| Compound | Symmetry | System | Method | Remark | Result |
|---|---|---|---|---|---|
| Au4CuGa | Cmmm, No. 65 | (010) surface plane, 16.3 Å thick | r2SCAN | - | mean distance to the nearest neighbour 2.677 Å; distance between the film's outermost nuclei 14.23 Å; shortest distance between two atoms 2.643 Å |
| Pb5CdS6 | C2/m | - | HISS+SOC | - | calculated band gap 1.0 eV |
| Ba2Sr3InGa5 | P-6m2 | neutral Ba vacancy, 33-atom cell, from the pure elements | r2SCAN | - | formation energy 1.3 eV |
| La5Ga4Al | P4/mmm | (110) surface, 10.5 Å film | r2SCAN | - | work function 2.7 eV |
| tetragonal silicon disulfide | - | - | MGGAC | - | calculated widest gap near the Fermi level 4.031 eV; calculated gap between filled and empty levels 4.031 eV |
| Ga3Al2N2As3 | Cm, No. 8 | neutral vacancy on the gallium sublattice (site 3 of 3), 40-atom simulation cell | r2SCAN | - | largest shift of a host atom 0.989 Å |
| Ga2Sn2Bi | P4/mbm, No. 127 | - | LDA | - | formation energy 0.1 eV per atom |
| NiCr2S4 | Fd-3m, No. 227 | neutral nickel interstitial, 28-atom simulation cell | PBEsol | doubtful | density of states within about 0.4 eV of the Fermi level 0.591 states/eV per atom; spin polarisation near the Fermi level 26.07 %; net spin moment of the cell 12.27 μB; largest spin moment on one atom 2.477 μB |
| Ba2Cu2O3 | C2/m, No. 12 | - | MACE-MPA-0 (machine-learned potential) | - | volume 22 Å³ per atom |
| FeNi7 | I4/mmm, No. 139 | neutral vacancy on the iron sublattice, 32-atom simulation cell | PBEsol | - | density of states within about 0.4 eV of the Fermi level 1.246 states/eV per atom; spin polarisation near the Fermi level -56.67 %; net spin moment of the cell 25.63 μB; largest spin moment on one atom 2.824 μB |
| AgHg2BSe4 | I-4, No. 82 | (100) surface plane, 11.5 Å thick | HSE06 | - | calculated band gap 1.2 eV |
| ScInAl2N4 | C2/m | - | HSE06 | - | mean electron effective mass 0.54 electron masses |
| Ba5Cr5O14 | P-3m1, No. 164 | tantalum at the chromium position (site 3 of 3), substitution level 1/5 | TASK | not the ground state | net spin moment of the cell 11 μB; largest spin moment on one atom 3.057 μB |
| TiPt2Al | P4/mmm | neutral Ti vacancy, 32-atom cell | HSE06 | - | density of states within about 0.4 eV of the Fermi level 0.478 states/eV per atom |
| Zr2GaN | R3m, No. 160 | neutral vacancy on the zirconium sublattice (site 1 of 2), 28-atom host supercell, chemical potentials taken from the elemental phases | PBEsol | - | formation energy 3.8 eV |
| InTaO4 (indium tantalate) | Pnc2, No. 30 | neutral antisite tantalum on the indium sublattice, 24-atom host supercell, chemical potentials taken from the elemental phases | LDA | doubtful: it includes the strain energy of another functional's geometry | formation energy -1.0 eV |
| Sc3Te4 | C2/m | (001) surface, 6.3 Å film | HSE06 | - | density of states within about 0.2 eV of the Fermi level 0.405 states/eV per atom |
| Mg2YAg | F-43m, No. 216 | neutral antisite yttrium on the magnesium sublattice (next to 4 Mg and 4 Y), 32-atom host supercell, chemical potentials taken from the elemental phases | PBEsol | - | formation energy 0.9 eV |
| La4HfAs5 | I4, No. 79 | - | r2SCAN | - | calculated band gap 0.0 eV |
| MoNi9Al2 | P4/mmm, No. 123 | manganese at the nickel position (site 4 of 4), 11.1% Mn doping | AM05 | - | density of states within about 0.4 eV of the Fermi level 0.807 states/eV per atom; spin polarisation near the Fermi level -18.30 %; net spin moment of the cell 2.341 μB; largest spin moment on one atom 2.076 μB |
| SrCaAg | I4mm, No. 107 | (110) surface plane, 10.7 Å thick | r2SCAN | - | calculated band gap 0.0 eV |
| ZrP2O7 (zirconium pyrophosphate) | Pnnm, No. 58 | arsenic at the phosphorus position, substitution level 1/8 | MACE-MPA-0 (machine-learned potential) | - | substitution energy 4.0 eV |
| Sc3InAl2N6 | Pm | Pb substituting for Sc (site 2 of 3), 1 in 12 | r2SCAN+rVV10 | - | net spin moment of the cell 1 μB; largest spin moment on one atom 0.182 μB |
| LiBaP | P63/mmc, No. 194 | (11-20) surface plane, 9.0 Å thick | vdW-DF3-opt2 | - | ionization potential 3.2 eV |
| In8SeS7 | Pm, No. 6 | chlorine at the sulfur position (site 4 of 7), substitution level 1/14 | PBEsol | doubtful: it relaxed to a cell whose proportions differ from the given one's by over 8% | substitution energy 0.1 eV |
| WAl3 | C2/m, No. 12 | zirconium at the tungsten position (11-fold site), 25% Zr doping | optB88-vdW | - | density of states within about 0.4 eV of the Fermi level 0.356 states/eV per atom |
| Al2SSe2 | Imm2, No. 44 | neutral vacancy on the sulfur sublattice, 45-atom host supercell, chemical potentials taken from the elemental phases | MS-B86bl | doubtful: it includes the strain energy of another functional's geometry | formation energy 2.2 eV |
| La4Zn3Bi8 | Fmm2 | neutral La-on-Zn antisite (site 1 of 2), 30-atom cell | rev-vdW-DF2 | - | calculated gap between filled and empty levels 0.000 eV |
| Pd5Ag3 | Fmmm, No. 69 | - | r2SCAN-L | - | density of states within about 0.2 eV of the Fermi level 0.721 states/eV per atom |
| Zr3Rh2NiGa3 | P-62m, No. 189 | (10-10) surface plane, 18.5 Å thick | BEEF-vdW | - | work function 4.0 eV |
| Ti3Fe4Ga | P4/mmm | - | r2SCAN | - | calculated band gap 0.0 eV |
| Ti4N3 | I4/mmm, No. 139 | - | LDA (VWN) | - | density of states within about 0.2 eV of the Fermi level 0.555 states/eV per atom |